First-principles data

Task: estimate the a mean-field microkinetic model on rev-vdW-DF2 (worse than guessing on published processes) result for thermal ALD of Ru on Ru(0001) from Ru(MeCp)2, then O2, then NH3 (doses: 10 Pa for 2 s then 100 Pa for 10 s then 100 Pa for 10 s, with 5 s purges) (remark: this model missed its lab check; the model has no sink for the precursor's carbon, so any that stays limits growth; no growth of Ru, with solid RuO2 favoured; that may be false, as this functional puts deposition too far uphill).
Answer: net Ru loading per cycle at T = 100 °C 0.00 atoms/nm²